DFT results

Pb2SeBr2 [P-3m1, no. 164]
functional: r²SCAN+rVV10
frequency of the lowest Γ-point optical mode: 40 cm⁻¹
wavenumber of the highest vibrational mode at the Brillouin zone center with TO–LO splitting: 157 cm⁻¹
mean wavenumber of the polar vibrational modes: 59 cm⁻¹

LaBa2N2Cl [P-3m1, no. 164]
functional: r²SCAN+rVV10
frequency of the lowest Γ-point optical mode: -108 cm⁻¹
wavenumber of the highest vibrational mode at the Brillouin zone center with TO–LO splitting: 455 cm⁻¹